DFT results

Sr5V3O13 in P6_3/m / r2SCAN shifted to the HSE06 gap / photon energy hν at the 1 per micron onset of direct absorption: 3.56 eV / computed blueshift of the absorption onset from the bandgap: 0.08 eV / photon energy hν at the 10 per micron onset of direct absorption: 6.05 eV / direct optical absorption coefficient α at λ = 589 nm: 0.00 per μm / ideal solar cell efficiency η (thickness L = 0.5 μm, direct absorption): 0.9 %
Pb3Ti2O7 in I4/mmm / r2SCAN shifted to the HSE06 gap / photon energy hν at the 1 per micron onset of direct absorption: 3.50 eV / computed blueshift of the absorption onset from the bandgap: 0.85 eV / photon energy hν at the 10 per micron onset of direct absorption: 3.81 eV / direct optical absorption coefficient α at λ = 589 nm: 0.00 per μm / ideal solar cell efficiency η (thickness L = 0.5 μm, direct absorption): 1.1 %
C15H16N4O4 in C222_1 / r2SCAN+rVV10 shifted to the HSE06 gap / photon energy hν at the 1 per micron onset of direct absorption: 3.38 eV / computed blueshift of the absorption onset from the bandgap: 0.14 eV / photon energy hν at the 10 per micron onset of direct absorption: 3.38 eV / direct optical absorption coefficient α at λ = 589 nm: 0.00 per μm / ideal solar cell efficiency η (thickness L = 0.5 μm, direct absorption): 1.8 %
keatite (SiO2) in P43212 / r2SCAN shifted to the HSE06 gap / photon energy hν at the 1 per micron onset of direct absorption: 9.20 eV / computed blueshift of the absorption onset from the bandgap: 1.63 eV / photon energy hν at the 10 per micron onset of direct absorption: 9.52 eV / direct optical absorption coefficient α at λ = 589 nm: 0.00 per μm / ideal solar cell efficiency η (thickness L = 0.5 μm, direct absorption): 0.0 %
C24H27N3O8SZn in P1 / r2SCAN+rVV10 shifted to the HSE06 gap / photon energy hν at the 1 per micron onset of direct absorption: 3.52 eV / computed blueshift of the absorption onset from the bandgap: 0.03 eV / photon energy hν at the 10 per micron onset of direct absorption: 3.52 eV / direct optical absorption coefficient α at λ = 589 nm: 0.00 per μm / ideal solar cell efficiency η (thickness L = 0.5 μm, direct absorption): 1.2 %
MgH2F6 in C2/c / r2SCAN shifted to the HSE06 gap / photon energy hν at the 1 per micron onset of direct absorption: 6.87 eV / computed blueshift of the absorption onset from the bandgap: 0.05 eV / photon energy hν at the 10 per micron onset of direct absorption: 7.64 eV / direct optical absorption coefficient α at λ = 589 nm: 0.00 per μm / ideal solar cell efficiency η (thickness L = 0.5 μm, direct absorption): 0.0 %
Ba3OS2 in C2/c / r2SCAN+rVV10 shifted to the HSE06 gap / photon energy hν at the 1 per micron onset of direct absorption: 3.96 eV / computed blueshift of the absorption onset from the bandgap: 0.11 eV / photon energy hν at the 10 per micron onset of direct absorption: 4.21 eV / direct optical absorption coefficient α at λ = 589 nm: 0.00 per μm / ideal solar cell efficiency η (thickness L = 0.5 μm, direct absorption): 0.1 %
Tutton salt K2Ni(SeO4)2·6H2O / r2SCAN+U shifted to the HSE06 gap / photon energy hν at the 1 per micron onset of direct absorption: 6.57 eV / computed blueshift of the absorption onset from the bandgap: 1.06 eV / photon energy hν at the 10 per micron onset of direct absorption: 7.22 eV / direct optical absorption coefficient α at λ = 589 nm: 0.00 per μm / ideal solar cell efficiency η (thickness L = 0.5 μm, direct absorption): 0.0 %
MgCrF6 in R-3 / r2SCAN+U shifted to the HSE06 gap / photon energy hν at the 1 per micron onset of direct absorption: 3.29 eV / computed blueshift of the absorption onset from the bandgap: 0.17 eV / photon energy hν at the 10 per micron onset of direct absorption: 3.34 eV / direct optical absorption coefficient α at λ = 589 nm: 0.00 per μm / ideal solar cell efficiency η (thickness L = 0.5 μm, direct absorption): 1.4 %
C4H18N2O9P2 in P-1 / r2SCAN+rVV10 shifted to the HSE06 gap / photon energy hν at the 1 per micron onset of direct absorption: 7.92 eV / computed blueshift of the absorption onset from the bandgap: 0.50 eV / photon energy hν at the 10 per micron onset of direct absorption: 8.98 eV / direct optical absorption coefficient α at λ = 589 nm: 0.00 per μm / ideal solar cell efficiency η (thickness L = 0.5 μm, direct absorption): 0.0 %
Ba3Dy4O9 in R32 / r2SCAN shifted to the HSE06 gap (remark: 4f levels left out) / photon energy hν at the 1 per micron onset of direct absorption: 4.87 eV / computed blueshift of the absorption onset from the bandgap: 0.16 eV / photon energy hν at the 10 per micron onset of direct absorption: 5.13 eV / direct optical absorption coefficient α at λ = 589 nm: 0.00 per μm / ideal solar cell efficiency η (thickness L = 0.5 μm, direct absorption): 0.0 %
Rb3LuSi2O7 in P6_3/mmc / r2SCAN shifted to the HSE06 gap / photon energy hν at the 1 per micron onset of direct absorption: 6.26 eV / computed blueshift of the absorption onset from the bandgap: 0.89 eV / photon energy hν at the 10 per micron onset of direct absorption: 7.84 eV / direct optical absorption coefficient α at λ = 589 nm: 0.00 per μm / ideal solar cell efficiency η (thickness L = 0.5 μm, direct absorption): 0.0 %
PbZrCl6 in C2/m / r2SCAN+rVV10 shifted to the HSE06 gap / photon energy hν at the 1 per micron onset of direct absorption: 4.09 eV / computed blueshift of the absorption onset from the bandgap: 0.03 eV / photon energy hν at the 10 per micron onset of direct absorption: 4.18 eV / direct optical absorption coefficient α at λ = 589 nm: 0.00 per μm / ideal solar cell efficiency η (thickness L = 0.5 μm, direct absorption): 0.0 %
Na2NiSi4O10 in P-1 / r2SCAN+U shifted to the HSE06 gap / photon energy hν at the 1 per micron onset of direct absorption: 5.83 eV / computed blueshift of the absorption onset from the bandgap: 1.00 eV / photon energy hν at the 10 per micron onset of direct absorption: 6.95 eV / direct optical absorption coefficient α at λ = 589 nm: 0.00 per μm / ideal solar cell efficiency η (thickness L = 0.5 μm, direct absorption): 0.0 %
Ca2OTe in P4/nmm / r2SCAN shifted to the HSE06 gap / photon energy hν at the 1 per micron onset of direct absorption: 3.31 eV / computed blueshift of the absorption onset from the bandgap: 0.54 eV / photon energy hν at the 10 per micron onset of direct absorption: 3.79 eV / direct optical absorption coefficient α at λ = 589 nm: 0.00 per μm / ideal solar cell efficiency η (thickness L = 0.5 μm, direct absorption): 2.5 %
PmGdV2O8 in I-4m2 / r2SCAN shifted to the HSE06 gap (remark: 4f levels left out) / photon energy hν at the 1 per micron onset of direct absorption: 4.80 eV / computed blueshift of the absorption onset from the bandgap: 0.31 eV / photon energy hν at the 10 per micron onset of direct absorption: 5.21 eV / direct optical absorption coefficient α at λ = 589 nm: 0.00 per μm / ideal solar cell efficiency η (thickness L = 0.5 μm, direct absorption): 0.0 %